With rev-vdW-DF2//r2SCAN+rVV10, we obtain for the reaction NH2(surface) + HF(g) → F(surface) + NH3(g) on NH2/NH-terminated a-Si3N4 after NH2 → F exchange at 1.7 sites/nm² (rearranged structure) (surface area of 1.16 nm² per cell) (remark: not checked against measurements; its edge-sharing tetrahedra may be unusually reactive; one patch of a glass that a learned potential made) an average reaction energy from zero to this coverage of -0.95 eV and an average ΔE of reaction over the coverage range from 0.9 per nm² to the present coverage of -0.89 eV. With rev-vdW-DF2, we obtain for O adatom on Ru(10-15) precovered with 14.8 O atoms per nm² (in-plane cell area 1.35 nm²) (remark: this method missed its lab check on clean surfaces; the layer rearranges into a higher form than its reference, and a lower one may exist; the search may have missed a lower arrangement of the layer) a formation energy w.r.t. H2O(g) + H2(g) of 1.82 eV and an adsorption energy relative to that on the clean surface (positive = destabilized) of 2.60 eV.